Compound; Symmetry; System; Method; Remark; Result
Rb4SSe; P4/mmm; -; HISS; -; calculated smallest direct gap 3.127 eV
ZrF4; P21/c; -; HSE06; -; calculated smallest direct gap 7.857 eV
GaO4V; C2/m; -; r2SCAN+D3(BJ)-ATM; -; calculated smallest direct gap 2.693 eV
Ga3Al2N2P3; I-4m2; -; HSE12s; -; "calculated smallest direct gap 0.795 eV; directionally averaged hole effective mass (harmonic mean) 0.309 m_0"
Br3KSr; Cmcm; -; MS-B86bl; -; calculated smallest direct gap 5.294 eV
HfS6SnTi; R3; 2D form, 2L; HSE06+D3(BJ); doubtful: the cells may differ in a second way, such as a distortion that only some of them made, so their differences needn't come from the stated change; calculated smallest direct gap 1.803 eV
Sr2HfTe4; Pbam; (010) surface, 13.1 Å film; N12-SX; -; calculated smallest direct gap 1.452 eV
CsHgNaTe2; I-4m2; (100) slab, t_film = 11.9 Å; HSE06; -; calculated smallest direct gap 1.279 eV